Calculated properties

[r²SCAN] In5Ga2AlAs8 in P-4, (1 1 0) surface: surface energy = 0.63 J/m2
[r²SCAN+rVV10] In19As14Te7 in P31m: energy above competing phases = 39 meV/atom
[r²SCAN+rVV10] ZnBe4Se5 in C2, (112) surface: surface energy = 0.67 J/m2
[r²SCAN+rVV10] InGaS3 in R3m: bulk modulus = 43 GPa
[band alignment in G0W0 (on r²SCAN's bands)] NaLiAl2Te4 in I-4, (1 0 1) surface, against: water (remark: from the mean of two faces 0.6 eV apart): ionisation energy by G0W0 = 6.75 eV, electron affinity by G0W0 = 2.89 eV, margin for making hydrogen at pH 7 by G0W0 = 1.14 eV, margin for making oxygen at pH 7 by G0W0 = 1.50 eV, limiting margin for splitting neutral water by G0W0 at the most stable face = 1.14 eV
[the study of a defect in HSE06 (with r²SCAN+rVV10's lattice and size correction)] B5C6N5 in Cm, interstitial H (H(i)): defect's donor level by HSE06, below the conduction-band bottom = 0.61 eV, defect's acceptor level by HSE06, above the valence-band top = 1.21 eV, defect's deepest level by HSE06, from the nearer band edge = 0.61 eV, formation energy of interstitial H⁺ at the valence-band top, from H2 gas, by HSE06 = 1.28 eV
[r²SCAN+rVV10] CdGeN2 in Pna21: energy of formation = -0.17 eV/atom
[HSE06] Zn3O2F2 in I41md, ISPIN = 1: calculated band gap = 3.27 eV
[r²SCAN] PbB2O4 in R3c, (0001) surface: surface energy = 0.23 J/m2
[HSE06] ZrRu6AlC2 in Fm-3m: net moment = 0.00 μB/atom
[r²SCAN] Sn5O6 in P21/c: shear modulus = 22 GPa, Young's modulus = 52 GPa
[r²SCAN] Hf2PtAuAlN in P3m1: bulk modulus = 160 GPa
[r²SCAN] cubic antiperovskite Ni3CuN, ISPIN = 1: density = 8.33 g/cm³, cohesive energy = 4.54 eV/atom, states at Fermi level = 1.121 per eV per atom
[r²SCAN] Cr8MnNi3 in C2/m: energy of formation = 0.01 eV/atom
[G0W0@r²SCAN, before the exciton] RbCa2Mo2O8(OH)·H2O in Cm: calculated band gap by G0W0, before the exciton = 7.72 eV
[r²SCAN+U+rVV10] Cu5O4Cl in P21/m, (0 0 1) surface: work function = 5.76 eV